Simulation summary

Compound & Symmetry & Case & Functional & Result \\
\hline
GaAl2PAs2 & I-4m2 & +1% biaxial strain in the (001) plane & PBE+D3(BJ) & strain-induced change in total energy 1.535 meV atom⁻¹; average of the two in-plane principal stresses (tension taken as positive) 1.123 GPa \\
TaNbV2O10 & Pm & +2.25% shear strain between [010] and [100] & SevenNet-0 (machine-learned potential) & strain-induced change in total energy 0.813 meV atom⁻¹; τ 0.894 GPa \\
Ga3AlAs4 & Amm2 & -1.5% uniaxial strain along [001] & GFN1-xTB (tight binding) & strain-induced change in total energy 0.839 meV atom⁻¹; tension-positive uniaxial stress -0.768 GPa \\
WS2 (tungsten disulfide) & - & freestanding sheet, strained +3% along both in-plane axes & LDA & strain-induced change in total energy 27.71 meV atom⁻¹; average in-plane stress (tensile positive) 5.136 N/m \\
monoclinic SiS2 (silicon disulfide) & P21/c & (100) in-plane biaxial strain of +1.5% & r2SCAN+rVV10 & strain-induced change in total energy 2.057 meV atom⁻¹; average of the two in-plane principal stresses (tension taken as positive) 0.924 GPa \\
orthorhombic Na2AgCuO4 & Amm2 & (100) in-plane biaxial strain of +1% & SevenNet-0 (machine-learned potential) & strain-induced change in total energy 0.738 meV atom⁻¹; average of the two in-plane principal stresses (tension taken as positive) 0.768 GPa \\
monoclinic HfGe2TiO8 & C2/m & (010) in-plane biaxial strain of +2% & PET-OMat-S (machine-learned potential) & strain-induced change in total energy 8.608 meV atom⁻¹; average of the two in-plane principal stresses (tension taken as positive) 6.155 GPa \\
Hf2ZrTiO8 & Cmmm & +2.4% biaxial strain in the (010) plane, other dimensions held & PBEsol & strain-induced change in total energy 23.59 meV atom⁻¹; average of the two in-plane principal stresses (tension taken as positive) 12.88 GPa \\